SrInO<sub>2</sub>(NO<sub>2</sub>) (P-1) / r²SCAN / E<sub>form</sub>: -1.66 eV atom⁻¹
HfGe3 (Cmcm) / r²SCAN / net magnetization: 0.00 Bohr magnetons per atom
LaMg<sub>2</sub>GaO<sub>5</sub> (P-1) / r²SCAN / calculated density: 5.29 g/cm3 / energy relative to competing phases: 48 meV per atom / crystal binding energy relative to isolated atoms: 5.63 eV atom⁻¹
Y4InN5 (P4/mmm) / r²SCAN / E<sub>form</sub>: -1.38 eV atom⁻¹
Pd2HfTaSe6 (C2/m) / r²SCAN+rVV10 / calculated density: 7.54 g/cm3 / energy relative to competing phases: 63 meV per atom / crystal binding energy relative to isolated atoms: 4.88 eV atom⁻¹ / electronic density of states at the Fermi level N(E<sub>F</sub>): 0.13 per eV per atom
Na7CuOs4Ta4O24 (R3) / r²SCAN+U / calculated density: 7.66 g/cm3 / energy relative to competing phases: 32 meV per atom
Cu<sub>2</sub>FeRh<sub>3</sub>O<sub>7</sub> (R3m) / r²SCAN+U / stabilization energy of the most stable spin configuration found, collinear or not, relative to the trial's own configuration: 24.0 meV per magnetic atom / stabilisation energy of non-collinear magnetic order at fixed crystal structure: 24.5 meV per magnetic atom / spin-spin angle θ<sub>ij</sub> of the nearest noncollinear pair: 120 ° / energy lowering from the most stable collinear to a non-collinear spin structure: 20.9 meV per magnetic atom / noncoplanar stabilization energy relative to the most stable coplanar or collinear spin configuration: 0.0 meV per magnetic atom / μ₀M (noncollinearity allowed): 0.00 T
Cu<sub>2</sub>CrVO<sub>4</sub>(11-1) (P2/m) / r²SCAN / surface energy γ: 1.01 J/m^2
TiGe (Pnma), reaction: uptake_H2 / the RPA on a reaction (on r²SCAN's orbitals) / energy released by reactive uptake of H<sub>2</sub> in the random-phase approximation: 0.17 eV per molecule
YBiSnO<sub>6</sub> (P321) / r²SCAN+rVV10 / calculated density: 7.18 g/cm3 / energy relative to competing phases: 97 meV per atom / crystal binding energy relative to isolated atoms: 5.14 eV atom⁻¹
hexagonal FeSe / r²SCAN+rVV10 / net magnetization: 0.00 Bohr magnetons per atom
CuGa<sub>2</sub>Si<sub>2</sub>N<sub>5</sub> (P-6m2) / r²SCAN / net magnetization: 0.00 Bohr magnetons per atom
YCu<sub>3</sub>InTc<sub>3</sub>O<sub>12</sub> (R-3) / r²SCAN+U / calculated electronic band gap: 0.79 eV
Cr<sub>2</sub>Mo<sub>4</sub>O<sub>9</sub> (Pbcn) / r²SCAN+U / modulus of rigidity (G): 82 GPa / modulus of elasticity: 218 GPa
CaLa<sub>2</sub>IrO<sub>6</sub> (P2<sub>1</sub>/c) / r²SCAN+rVV10 (remark: the magnetic order is undecided) / max. atomic moment: 0.49 μB / net magnetization: 0.09 T / E(lowest non-FM order) − E(FM): 1 meV per magnetic atom
SrLa<sub>2</sub>MnO<sub>6</sub> (P2<sub>1</sub>/m) / r²SCAN+U / calculated smallest direct band-gap energy E<sub>g</sub>,dir: 1.07 eV
RbCdInBi<sub>2</sub> (P2<sub>1</sub>/m) / r²SCAN+rVV10 / modulus of rigidity (G): 12 GPa / modulus of elasticity: 31 GPa
Pa<sub>2</sub>GeS (R-3m) / r²SCAN / calculated density: 10.31 g/cm3 / energy relative to competing phases: -6 meV per atom / crystal binding energy relative to isolated atoms: 6.06 eV atom⁻¹ / electronic density of states at the Fermi level N(E<sub>F</sub>): 1.18 per eV per atom
Mg<sub>2</sub>Ga<sub>2</sub>O<sub>3</sub> (P6<sub>3</sub>/mmc) / r²SCAN / net magnetization: 0.00 Bohr magnetons per atom
monoclinic Mg3FeInN4 (Pc) / r²SCAN / max. atomic moment: 3.32 μB / net magnetization: 0.00 T / E(lowest non-FM order) − E(FM): -550 meV per magnetic atom
CrNbO<sub>5</sub> (Pbcm) / r²SCAN+U+rVV10 / E<sub>form</sub>: -2.37 eV atom⁻¹
GeWTe<sub>3</sub> (P-1) / r²SCAN+rVV10 / V/N: 28.1 Å^3/atom
KAsN<sub>2</sub> (I-42d) / r²SCAN / E<sub>form</sub>: -0.02 eV atom⁻¹
InGe2 (P-3m1) / r²SCAN / E<sub>form</sub>: 0.01 eV atom⁻¹